Co<sub>2</sub>Ag<sub>3</sub>Ru<sub>3</sub> (Amm2) / SCAN+rVV10 / net magnetization 0.72 μB/atom
Ba4MgCr5O15 (P2/m) / PBE+U / net magnetization 0.40 μB/atom